Calculated properties

According to rev-vdW-DF2, the band of the S-H stretch of weakly hydrogen-bonded SH bonded to Mo (one mode per cell) at the reacting site after the step O-MoOCl3* + H2S → O-MoOCl2(SH)* + HCl (earlier: MoOCl4 binds at O-H and loses Cl as HCl) on Q³ α-cristobalite SiO2(101) surface (4.9 SiOH nm⁻²) (1.6 nm² cell) (remark: such values missed their lab check in r2SCAN+rVV10; the product may have lower forms) has a harmonic vibrational frequency of 2525 cm^-1.

At the PBEsol level, the band of the C-H stretch of CH3 bonded to O (the 2nd highest in wavenumber of 3 such; one mode per cell) at the reacting site before the step OMe* + H* → MeOH (earlier: MeOH dissociates at a bond to H) on bare Ir(111) surface (1.0 nm² cell) (remark: such values missed their lab check in r2SCAN+rVV10) shows a harmonic vibrational frequency of 2547 cm^-1.

According to rev-vdW-DF2, the reaction Ti(CH3)2Cp2* → Ti(CH2)(CH3)Cp2* + H* on Si/Ti-terminated C54-TiSi2(131) (axes a < b < c) (remark: the barrier may be too low, as DFT didn't follow the whole path) has a length of the breaking C-H bond in the transition state of 1.80 Å, an imaginary frequency of the transition state (magnitude, rigid slab) of 327 cm^-1, a Q_ads^TS (Bader, net) of -0.77 e and a zero-point vibrational energy correction to the forward reaction barrier of -0.15 eV.

According to r2SCAN+rVV10, the removal of one surface atom as ZrF(g) on ZrN(100) from a bare start, with 7.2 N per nm² substituted, each by 3 F (0.84 nm² cell) (remark: not checked against measurements; a rebuilt layer, which a real surface needn't reach; an upper bound; its electronic state is in doubt) has a lowest removal energy found among the sites, with any ligands supplied by the surface of 6.80 eV.